Computed values

We ran r2SCAN on Np3HgK2O12 [C2/m, No. 12] and found that its number of 3p electrons per potassium atom in filled states is 6.0, its normalized first moment of the occupied K 3p projected density of states about the VBM is -12.41 eV, its number of 5d electrons per mercury atom in filled states is 9.7, its normalized first moment of the occupied Hg 5d projected density of states about the VBM is -5.77 eV, its number of 6d electrons per neptunium atom in filled states is 1.7 and its normalized first moment of the occupied Np 6d projected density of states about the VBM is -3.83 eV. When GaMgSc2N [P4/mmm, No. 123] is calculated with r2SCAN, the heat of formation is -1.08 eV per atom.